Formula & Case & Functional & Remark & (+1/0) charge transition level above the VBM of amorphous Al₂O₃ [eV] \\
\hline
near-interfacial V_O in an amorphous Al₂O₃/SiO₂ bilayer, both layers amorphous & distance from interface 1 into the amorphous SiO₂: 0.5 Å & r²SCAN & one site in one model; a metastable level in HSE06; the same calculation in HSE06 missed its lab check & 0.70 \\